Crystal & Space group & Case & Functional & Remark & Result \\
\hline
GdCuSTe & R$\bar{3}$m & - & r2SCAN & - & direction-averaged hole mass m$_h$ (harmonic mean) 0.472 m₀; max. atomic spin moment m$_s$ 6.762 μB \\
C$_{12}$O$_{12}$Ru$_4$S$_4$ & I$\bar{4}$3m & - & optB88-vdW & doubtful & direction-averaged hole mass m$_h$ (harmonic mean) 6.374 m₀ \\
VS2H & R3m & +1% uniaxial strain along [1-100] & rVV10 & - & direction-averaged hole mass m$_h$ (harmonic mean) 2.740 m₀; strain energy per atom 0.744 meV/atom; longitudinal stress in uniaxial tension (+) or compression (−) 1.743 GPa \\
C6H14Fe2N4O4Se2 & P-1 & - & r2SCAN+D3(BJ) & - & direction-averaged hole mass m$_h$ (harmonic mean) 2.345 m₀ \\
C$_4$H$_4$N$_8$ & P2$_1$/c & external pressure of 0.5 GPa & r2SCAN+D3(BJ) & doubtful & direction-averaged hole mass m$_h$ (harmonic mean) 3.250 m₀ \\
K$_2$SiAsP & Ima2 & - & AM05 & - & direction-averaged hole mass m$_h$ (harmonic mean) 0.907 m₀ \\
Sn2SeTe & Pmn21 & +0.8% uniaxial strain along [100] & LDA & - & direction-averaged hole mass m$_h$ (harmonic mean) 0.209 m₀ \\
Ag$_3$VTe$_4$ & P$\bar{4}$3m & - & r2SCAN+SOC & - & direction-averaged hole mass m$_h$ (harmonic mean) 0.452 m₀ \\
CSe$_2$ & Pbcn & - & rVV10 & doubtful & direction-averaged hole mass m$_h$ (harmonic mean) 0.662 m₀ \\
beta-Lu$_2$Si$_2$O$_7$ & - & +3.38% shear, axes [001] and [010] & r2SCAN & - & direction-averaged hole mass m$_h$ (harmonic mean) 2.661 m₀; strain energy per atom 3.534 meV/atom; tangential stress 2.673 GPa \\
C$_8$H$_{10}$ & P2$_1$/c & - & r2SCAN+D3(BJ) & doubtful & direction-averaged hole mass m$_h$ (harmonic mean) 5.726 m₀ \\
NaCuCdS2 & P3m1 & at 4.5 GPa & PBEsol & doubtful & direction-averaged hole mass m$_h$ (harmonic mean) 0.264 m₀ \\
C$_2$H$_6$Zn & P2$_1$/c & - & mBJ & doubtful & direction-averaged hole mass m$_h$ (harmonic mean) 3.123 m₀ \\
CaTl2Se2O8 & R-3m & - & r2SCAN & - & direction-averaged hole mass m$_h$ (harmonic mean) 1.865 m₀ \\
Na$_2$NiPbO$_4$ & P2/m & - & HSE06 & doubtful & direction-averaged hole mass m$_h$ (harmonic mean) 1.608 m₀ \\
Rb$_2$SBr$_4$ & I4/mmm & +1.5% shear, axes [100] and [001] & PBEsol & doubtful: two programs disagree under PBEsol & direction-averaged hole mass m$_h$ (harmonic mean) 5.767 m₀ \\